Calculated properties

* TiMoN2 in P-6m2: LDA electronic density of states near the Fermi level (within about 0.4 eV) 0.339 states/eV per atom